Computed values

PET-OMat-S (machine-learned potential) run on Bi₂Sn₂Ni₃ (space group Cm) finished: VRH shear modulus G = 32.69 GPa, Hill-averaged Young's modulus = 86.90 GPa, Poisson's ratio ν_H in the Hill approximation = 0.329, longitudinal sound velocity v_l (polycrystalline) = 3.586 km/s, aggregate shear-wave velocity V_S = 1.809 km/s, θ_D^el = 223.4 K
rev-vdW-DF2 run on PtCrTe₄ (space group P2/m) finished: unit cell dimension a = 5.595 angstrom, b = 3.989 angstrom, cell parameter along the c axis = 6.854 angstrom, theoretical density = 8.222 g/cm³, mean distance to the closest neighbouring atom = 2.700 angstrom, conventional-cell β = 90.33 degrees
PBE run on Al₂ScYO₆ (space group P-3m1) finished: theoretical density = 4.170 g/cm³, mean distance to the closest neighbouring atom = 1.937 angstrom, unit cell dimension a = 3.359 angstrom, cell parameter along the c axis = 11.57 angstrom, mean bond length between the Sc site and its 6 nearest neighbours = 2.167 angstrom
PBEsol run on CuGaSTe (space group Aem2) finished: E_form = -0.35 eV atom⁻¹